Simulation summary

W(110)/a-SiO2/W(110) (+1.8 O/nm²), model's 3 W atoms bonded to seven W and two O in the electrode in a stack by PBEsol on r2SCAN geometries (remark: atoms' shifts narrowly missed their lab check; one small model of the interface; the stack has a lower, rebuilt form) → initial-state ⟨ΔEB⟩ of W 4f referenced to the mean line inside the electrode 0.34 eV, min. initial-state W 4f BE shift vs. the mean BE inside the electrode 0.23 eV, highest W 4f binding energy shift in the initial-state approximation, relative to the average binding energy in the electrode interior 0.49 eV